Calculated properties

1. clean cobalt (0001) surface, ordered monolayer of the phosphonic acid C4H11O3P (R-PO(OH)2 → RPO3H* + ½ H2, R = butyl), coverage 3.81 molecules nm⁻², 1 per surface cell: rev-vdW-DF2 (remark: not checked against measurements; uncertain by about 0.2 μB) change in the ferromagnetic slab's spin magnetic moment on monolayer formation 0.1 μB per molecule